Calculated properties

According to HSE06 on r2SCAN geometries, an O atom (bonded to 3 Ga at 1.84 to 1.96 Å) in amorphous Ga2O3 (defect-free, quenched sample 7) (remark: such values missed their lab check; a learned potential made the glass) has a ¹⁷O quadrupole coupling constant (C_Q) of 6.28 MHz.
At the HSE06 on r2SCAN geometries level, an O atom (bonded to 1 In and 3 Zn; 2.77 Å from the defect) at an O vacancy (charge 0; the missing O was bonded to 1 In and 2 Zn; nearest metals In at 1.2 Å, Zn at 1.8 Å, Zn at 1.8 Å, In at 3.4 Å and Zn at 3.5 Å) in indium zinc oxide (amorphous, 1 In per 1 Zn) (remark: such values missed their lab check; a learned potential made the glass) shows a ¹⁷O quadrupole coupling constant (C_Q) of 1.46 MHz.
According to HSE06 on r2SCAN geometries, an O atom (bonded to 2 Ga and 1 Zn at 1.87 to 1.96 Å) in amorphous Ga-Zn oxide (Ga:Zn = 2:1) (defect-free, quenched sample 6) (remark: such values missed their lab check; a learned potential made the glass) has a ¹⁷O quadrupole coupling constant (C_Q) of 5.48 MHz.
According to LAK on r2SCAN geometries, an O atom (bonded to 1 In, 1 Ga and 1 Zn; 2.83 Å from the defect) at an O vacancy with one H 3.8 Å away (charge -1; as H on metal; the missing O was bonded to 3 Ga; the metals nearest to the vacant site are Ga at 1.4 Å, In at 2.1 Å, Zn at 2.4 Å, Ga at 3.3 Å and Ga at 3.4 Å) in In-Ga-Zn oxide (amorphous, 1:3:2 metal atomic ratio) (remark: such values missed their lab check; a learned potential made the glass; metals trap two of the electrons, and in HSE06 such forms are almost never as stable as charge +1) has a ¹⁷O quadrupole coupling constant (C_Q) of 4.56 MHz.